Task: estimate the optB88-vdW//rev-vdW-DF2 result for the reaction N2O* → N2* + O* on Mo(110) precovered with 1.7 PhEt per nm² (1.75 nm² cell, PhEt: ethylbenzene) (remark: the same calculation in rev-vdW-DF2 missed its lab check on clean surfaces' barriers; the layer rearranges into a higher form than its reference, and a lower one may exist; the search may have missed a lower arrangement of the layer; no saddle was found on the path).
Answer: energy of the proposed path's top above the separately adsorbed products 3.34 eV and energy of the proposed path's top relative to the gas-phase reactant -2.91 eV